{"compound": "Sr3Cu2Sn7", "space_group": "P2/m", "method": "DFT (PBEsol)", "DOS near EF (about ±0.4 eV) [states/eV per atom]": 0.411}
{"compound": "NbPdSi", "space_group": "Pnma", "system": "Pb substituting for Nb, 25% Pb", "method": "HSE06 hybrid DFT", "DOS near EF (about ±0.4 eV) [states/eV per atom]": 0.395}
{"compound": "Ca2LaCu4Ga2", "space_group": "C2/m", "method": "DFT (PBEsol)", "DOS near EF (about ±0.4 eV) [states/eV per atom]": 0.593}
{"compound": "Ag2ZnCoTeO6", "space_group": "C2", "method": "DFT-LDA", "DOS near EF (about ±0.4 eV) [states/eV per atom]": 0.377, "spin polarisation near the Fermi level [%]": -86.19, "maximum spin magnetic moment on a single atom [Bohr magnetons]": 2.488}
{"compound": "WAl12", "space_group": "Im-3", "system": "Li substituting for Al, 1 in 48", "method": "HSE06 hybrid DFT", "DOS near EF (about ±0.4 eV) [states/eV per atom]": 0.302}
{"compound": "Pt3B", "space_group": "P2221", "system": "neutral Pt vacancy (site 2 of 3), 32-atom cell", "method": "HSE06 hybrid DFT", "DOS near EF (about ±0.4 eV) [states/eV per atom]": 0.341}
{"compound": "Lu6RuO12", "space_group": "R-3", "system": "neutral interstitial Li, 38-atom cell", "method": "DFT (PBEsol)", "DOS near EF (about ±0.4 eV) [states/eV per atom]": 0.248, "spin polarisation near the Fermi level [%]": 69.70, "net spin magnetic moment per cell [Bohr magnetons]": 5, "maximum spin magnetic moment on a single atom [Bohr magnetons]": 1.516}
{"compound": "MoPt6Ni5", "space_group": "Cmmm", "system": "neutral antisite Pt on the Ni sublattice (site 3 of 3), 36-atom cell", "method": "r2SCAN meta-GGA", "DOS near EF (about ±0.4 eV) [states/eV per atom]": 0.930, "spin polarisation near the Fermi level [%]": -40.67, "net spin magnetic moment per cell [Bohr magnetons]": 12.21, "maximum spin magnetic moment on a single atom [Bohr magnetons]": 0.899}